r2SCAN run on polar orthorhombic HfO2 (space group Pca2₁), (001) film at -3% biaxial strain, uniform polarization reversal with the polar and spacer layers swapping roles (remark: the same calculation in r2SCAN+rVV10 missed its lab check; real films switch at far lower fields) finished: intrinsic coercive field from the maximum slope of the switching path, forward = 21.8 MV/cm, ideal coercive field from the steepest point of the switching energy profile, backward = 22.1 MV/cm
r2SCAN+rVV10 with PBEsol's Born charges and ε∞ run on rocksalt SrO/BaO (001) superlattice, 1 and 1 cation planes in turn, stress-free, space group P4/mmm, pseudocubic axes a ≤ b, single domain at 0 K and fixed strain (remark: not checked against measurements; functionals disagree on whether it's polar; its symmetry isn't settled) finished: effective dielectric permittivity across the layers for a field swing of ±1 MV/cm = 90.1, P(1 MV/cm) − P(0) normal to the layers = 7.89 μC cm⁻², stored energy density U at 1 MV/cm along the stacking direction = 2.08 J/cm³
r2SCAN+rVV10 run on magnesium- and oxygen-doped cubic rocksalt GaN (8.33% of cation sites and 8.33% of anion sites, respectively), stress-free, one quasi-random Ga44Mg4N44O4 cell (remark: not checked against measurements) finished: unit-cell dimension a = 4.216 Å
r2SCAN+rVV10 run on a free-standing (011) film of 8 cation layers cut from polar orthorhombic (Pca21) ZrO2, polar axis c, with 1 × (O replaced by 2 F) on each face per 38 Å² cell, faces named by its polarization as cut (remark: not checked against measurements; the film left that phase as it relaxed, and what it became depends on the search) finished: vertical distance from cation layer 1 to cation layer 2, counted from the surface with positive bound charge = 1.490 Å, vertical distance from cation layer 2 to cation layer 3, counted from the surface with positive bound charge = 1.979 Å, vertical distance from cation layer 3 to cation layer 4, counted from the surface with positive bound charge = 1.722 Å, vertical distance from cation layer 4 to cation layer 5, counted from the surface with positive bound charge = 1.931 Å, vertical distance from cation layer 5 to cation layer 6, counted from the surface with positive bound charge = 1.725 Å, vertical distance from cation layer 6 to cation layer 7, counted from the surface with positive bound charge = 1.986 Å
LAK on r2SCAN geometries run on amorphous InGaZnO4 with a low mass density of 4.75 g cm⁻³, O atom (bonded to 1 Ga and 2 Zn; 3.27 Å from the defect) at an O vacancy holding one H (charge -1; as H on metal; the missing O was bonded to 1 In and 3 Zn; nearest metals Zn at 1.7 Å, In at 2.0 Å, Zn at 2.3 Å, Zn at 3.1 Å and Zn at 3.2 Å) (remark: such values missed their lab check; a learned potential made the glass; it may ionize in a larger cell; metals trap two of the electrons, and in HSE06 such forms are almost never as stable as charge +1) finished: C_Q(¹⁷O) = 4.26 MHz
RPBE-D3//r2SCAN+rVV10 run on N2 adsorbed on hydroxylated α-cristobalite SiO2(101) with 4.9 single Si–OH groups per nm², coverage 0.61 per nm², intact (remark: the same calculation in r2SCAN+rVV10 missed its lab check) finished: adsorption energy (negative if bound) = -0.14 eV
r2SCAN + Boltzmann transport run on smooth, adsorbate-free (211)-oriented BCC Mo surface, primitive surface cell (remark: this method missed its lab check) finished: degree of diffuse electron scattering, 1 - p (0 when purely specular) = 0.380, current-direction-averaged slope of film resistivity versus inverse thickness per surface, thick-film limit = 4.36 μΩ cm nm, (ρ − ρ_bulk)·d per surface of a thick film, current parallel to [1-1-1] = 3.50 μΩ cm nm, (ρ − ρ_bulk)·d per surface of a thick film, current parallel to [01-1] = 5.22 μΩ cm nm, pre-relaxation diffuseness 1 - p of electron scattering (0 if perfectly specular) = 0.418, thickness-normalised excess resistivity Δρ·d for one surface of a thick film, 100% diffuse scattering = 11.47 μΩ cm nm
PBE0-D3(BJ)/SMD//B3LYP-D4 run on cleavage of the Ge–H bond in the Ge(SiH3)F2–H cluster model of SiGe by HF2⁻ in aqueous solution, 3 further explicit waters, etchant at 1 mol/L, associative path (remark: this method missed its lab check; the change with temperature is unreliable; ωB97M-V's barriers for Ge and SiGe are far above those from measured etch rates) finished: decadic logarithm of the Eyring–Polanyi rate per bond in s⁻¹ at 80 °C with etchant at 1 mol dm⁻³ = -3.8
r2SCAN run on 4H-silicon carbide, arsenic–vacancy complex (As_Si–Va_C), on the hexagonal site of C and the hexagonal site of Si, net spin 0 μB at charge +1 and 1 μB at charge 0 (remark: the carrier changes its orbital on the way; such barriers missed their lab check, and real ones can be far lower) finished: Marcus electron-capture barrier, q = +1 = 0.09 eV, hole capture barrier E_b (classical, CCD, initial charge state q = 0) = 1.22 eV, hole capture barrier from Marcus theory (initial charge state 0) = 0.56 eV
transition-state theory on HSE06-D3(BJ) on r2SCAN+rVV10 geometries run on one Ne atom on free-standing monolayer h-BN with a divacancy (remark: not checked against measurements; bonds of the sheet break open; rough, by a factor of ten or more; no tunnelling) finished: log10 of the permeation rate per pore in s⁻¹ from the gas at 1 bar and 25 °C = -43.2, log10 of the permeation rate per pore in s⁻¹ from the gas at 1 bar and 400 °C = -15.6
ωB97X-D3(BJ) run on reactant adduct in the vapor-phase ligand-exchange step NbI5 + BH3 → NbHI4 + BH2I, singlet finished: boron–iodine distance for the bond that the reaction forms = 2.46 Å, MBO of the B–I bond that forms in the reaction = 0.50
r2SCAN run on nitrogen-on-oxygen substitutional defect in In2O3 (amorphous) (remark: a learned potential made the glass; not checked against measurements, and a related check on crystals missed; the sites that gave a value needn't be typical) finished: site-to-site spread (1σ) in the reaction energy of filling V_O from ½N2 (empty q = 0, filled q = -1, E_F at the CBM) = 0.36 eV, site-to-site spread (1σ) in the reaction energy of filling V_O from ½N2 (empty q = +2, filled q = -1, E_F at the CBM) = 0.72 eV
rev-vdW-DF2 run on bare Cu(100), ordered monolayer of the carboxylic acid C11H5F17O2 (R-COOH → RCOO* + ½ H2, R = 1H,1H,2H,2H-perfluorodecyl), 2.25 molecules per nm², 1 per cell (remark: not checked against measurements) finished: energy of reaction per attached molecule starting from the unfunctionalised substrate and the gas (negative if downhill) = -1.53 eV, energy change per unit area on reaction of the gas with the uncoated surface (negative if energy is released) = -3.4 eV/nm², bare-substrate work function = 4.81 eV
r2SCAN+rVV10//rev-vdW-DF2 run on surface reaction Co(CO)(NO)_ads → Co(NO)_ads + CO_ads on CoSi2(111), Si termination (remark: the same calculation in rev-vdW-DF2 missed its lab check; no saddle, as the path falls straight to the products) finished: barrier along the proposed path, relative to the adsorbed reactant = 0.73 eV
r2SCAN (VASP) run on gallium phosphide (F-43m, No. 216), substitutional In on the Ga site at the (111) intrinsic stacking fault, charge 0, relative to its site in the bulk (remark: not checked against measurements) finished: site energy ΔE in a hexagonal (h) stacking environment, 0.4 Å from the centre of the planar defect towards the cation-terminated face = -0.043 eV, relative defect energy ΔE at a hexagonal (h) site 2.8 Å from the fault mid-plane towards the anion-polar face = -0.027 eV, relative energy of the site with local cubic stacking 3.6 Å from the fault midplane on the cation-face side = -0.014 eV, site energy at 5.9 Å from the fault center toward the anion face (cubic stacking) = 0.001 eV, relative energy of the site with local cubic stacking 9.9 Å from the fault midplane on the cation-face side = 0.000 eV
LAK on r2SCAN geometries run on In-Ga-Zn oxide (amorphous, 2:1:2 metal atomic ratio), In atom (bonded to 5 O at 2.03 to 2.19 Å), defect-free, quenched sample 1 (remark: such values missed their lab check, which had only other elements; a learned potential made the glass) finished: ¹¹⁵In quadrupolar coupling constant C_Q = 141 MHz